crystal	system	method	remark	work function [eV]
C	atomically thin sheet	rev-vdW-DF2	doubtful	4.40